Calculated properties

According to r²SCAN ΔSCF on r²SCAN+rVV10 geometries, a Pt atom (bonded to 8 C) of intact adsorbed Pt(MeCp)Me3 on amorphous Al2O3 with 7.2 F per nm² (coverage 0.90 per nm²) (remark: not checked against measurements; one small patch, and a learned potential made the glass; the surface is metastable, as it has a lower form; less sure for a transition metal in a compound) has a core-level Pt 4f7/2 binding-energy shift (relative to Pt bonded to 8 C in gaseous Pt(MeCp)Me3) of 0.82 eV, an initial-state part of the Pt 4f7/2 shift (relative to Pt bonded to 8 C in gaseous Pt(MeCp)Me3) of 1.56 eV and a final-state (screening) part of the Pt 4f7/2 shift (relative to Pt bonded to 8 C in gaseous Pt(MeCp)Me3) of -0.74 eV.